At the HSEsol level, Ga2AlAs3 (Cmc21) shows a formation energy of -0.49 eV per atom.